Computed values

At the PBEsol level, the neutral Br vacancy (site 6 of 6) in rubidium silver bromide RbAg3Br6 in P1, no. 1 (30-atom cell, chemical potentials of the pure elements) (remark: doubtful: a reported test of magnetic order or of stability may not show what is said of it) shows a defect formation energy of 0.80 eV.

At the N12 level, the neutral W vacancy (next to 2 Se, 4 Te and 2 W) in a sheet of ordered WSe0.5Te1.5 (36-atom cell, chemical potentials of the pure elements) (remark: doubtful: it includes the strain energy of another functional's geometry) shows a defect formation energy of 2.58 eV.

At the PBEsol level, the neutral Zr vacancy in ordered Hf0.5Zr0.5O2 in I41/a, no. 88 (24-atom cell, chemical potentials of the pure elements) (remark: doubtful) shows a defect formation energy of 16.66 eV.

According to PBEsol, the neutral Ga vacancy in indium gallium aluminum arsenide InGa2AlAs4 in Amm2, no. 38 (64-atom cell, chemical potentials of the pure elements) (remark: doubtful) has a defect formation energy of 3.06 eV.